Simulation summary

Task: estimate the DFT (r2SCAN) result for diffusion of the Al self-interstitial along the metastable form of the Σ5 (310)[001] symmetric tilt grain boundary in θ-CuAl2 (remark: not checked against measurements; metastable, as the host can rebuild around the defect; the defect's lowest form includes an antisite, and might come apart).
Answer: E_segr vs the same defect in bulk CuAl2 (<0 = bound) -1.33 eV